a fit to the RPA's screening (on r2SCAN's bands) gives La₂ZnO₄ in No. 62 a screening wave vector of 1.34 Å⁻¹. a fit to the RPA's screening (on r2SCAN's bands) gives scandium pyrogermanate in No. 14 a screening wave vector of 1.40 Å⁻¹. a fit to the RPA's screening (on r2SCAN's bands) predicts that RbScO₂ in No. 194 has a screening wave vector of 1.42 Å⁻¹. a fit to the RPA's screening (on r2SCAN's bands) predicts that Sc₄O₄Se₃ in No. 38 has a screening wave vector of 1.31 Å⁻¹.